## wurtzite GaN in P6<sub>3</sub>mc, complex formed by a substitutional iron impurity at the gallium site and a substitutional indium impurity at the gallium site, charge 0, spin 5/2, about Cs symmetry, nucleus: Ga with 4 N at 1.94 to 1.96 Å, 3.19 Å from the atom with the most spin, mean of 2 alike
PBEsol on HSE06 geometries results
remark: the sign means little, as η is near 1
e²qQ/h for ⁶⁹Ga: -2.29 MHz